According to hybrid DFT (HSE06), Ca_Al–Hf_Al in 2H-aluminium nitride (charge -1, spin 1/2, about C1 symmetry, nucleus: Ca with 4 N at 2.19 to 2.24 Å, part of the defect, 3.11 Å from the atom with the most spin) has a quadrupole coupling eQVzz/h of ⁴³Ca of 1.39 MHz, a field-gradient asymmetry η of 0.62, a net spin on the atom (in its Voronoi cell) of 0.051 electrons, a net s spin on the atom (in its PAW sphere) of 0.001 electrons, a net p spin on the atom (in its PAW sphere) of 0.001 electrons and a net d spin on the atom (in its PAW sphere) of 0.022 electrons. According to PW6B95-D3(BJ)//ωB97X-D3(BJ), the gas-phase ligand-exchange reaction Hf(CH3)2F2 + Al(CH3)3 → Hf(CH3)3F + Al(CH3)2F (remark: not checked against measurements) has a reaction enthalpy at 298 K of 33.7 kJ/mol. At the HISS level, nitrogen vacancy near the SiO2/GaN(1-100) interface (0.5 Å from interface 1 on the GaN side) (remark: one site in one model; the defect moves or rebonds away from this site; includes a wider rearrangement of the stack; the same calculation in HSE06 missed its lab check) shows a transition level above valence band of GaN (+3/+1) of 2.12 eV. According to DFT (r2SCAN), F_O–Sn_Si in quartz (silicon(IV) oxide) [P3_221] (charge 0, C1 symmetry, local vibrational mode: the only one, mainly a stretch of Si-F, in a phonon gap) has a share of the mode's kinetic energy (on the defect's F) of 0.46, a share of the mode's kinetic energy (on a Si 1.58 Å from the defect's F) of 0.43 and an angle of the motion from the c axis (for the defect's F) of 66 degrees. According to PBEsol on r2SCAN geometries, the recoil ejection of TiF from the surface of F-modified TiN(100) (11.2 F nm⁻² added to the bare surface) (TiF recoiling as a unit along the outward normal, bound to the surface by 5 Ti–N bonds, its Ti initially 1.76 Å below the uppermost atom, 0.71 nm² supercell at 0 K) (remark: not checked against measurements) has a frozen-atom removal energy (to take neutral TiF far away with every atom frozen) of 9.16 eV. According to r2SCAN on HSE06 geometries, Ni on Mg's site in MgO [Fm-3m] (charge 0, spin 1, about Oh symmetry, nucleus: Ni with 6 O at 2.11 Å, part of the defect and with the most spin) (remark: transition-metal guests' couplings missed their lab check; much of the isotropic part may be the PAW potential's error; the orbital term is left out, and may be large) has an isotropic ⁶¹Ni hyperfine coupling a of 65.1 MHz. According to PBEsol on rescaled r2SCAN geometries, a C_i center in zirconium disilicide [Cmcm] (energetically most favorable site, C supplied by CH4 precursor, H2 given off) (remark: not checked against measurements) has a solution energy (without zero-point energy) of 4.09 eV and a solution energy (with zero-point energy from r2SCAN) of 3.56 eV. At the rev-vdW-DF2 level, Si3H8* → SiH3SiHSiH3* + H* on Si-terminated PtSi(011) (b < a < c) with 5.1 F nm⁻² preadsorbed (in-plane cell area 1.58 nm²) (remark: this method missed its lab check on clean surfaces' barriers) shows a reverse activation barrier from the separately adsorbed products of 0.35 eV. At the rev-vdW-DF2 level, OH on Se's site in free-standing monolayer GeSe (puckered) (remark: a lower bound, as the guest's own compounds aren't counted; not checked against measurements) shows a formation energy when neutral (Ge-rich, with O from O2 gas and H from H2 gas) of -1.05 eV and a formation energy when neutral (Se-rich, with O from O2 gas and H from H2 gas) of -0.76 eV. At the r2SCAN+rVV10 level, the etch step (*Si)2SiI2 + I(g) → (*Si)SiI3 + *Si• (I• breaking the Si-Si back bond; once the site has reacted with 1 HI) on Si(100)-(2×1), with one H on each dimer atom (1.18 nm² cell) (remark: not checked against measurements; without the halogen atom's spin-orbit coupling) shows an adsorption energy before reaction (negative if bound) of -0.59 eV. At the optB88-vdW on rev-vdW-DF2 geometries level, an ordered monolayer of the carboxylic acid C5H10O2 (R-COOH → RCOO* + ½ H2, R = butyl) on uncoated TiC(100) substrate (molecular coverage 3.57 nm⁻², 1 per periodic cell) (remark: not checked against measurements; noisy by about 0.05 eV) shows a work function of the uncoated surface of 4.70 eV. At the DFT (r2SCAN) level, an O vacancy near the interface of monoclinic HfO2(001) on amorphous SiO2 (0.5 Å into the monoclinic HfO2 from interface 2, total charge +2, reaction: H in the O vacancy + H on a nearby anion → the vacancy + H2) (remark: one path at one site in one model; an end point may not be fully relaxed; the path dips below its start; not checked against measurements) shows a reaction energy (final less initial state) of -0.58 eV.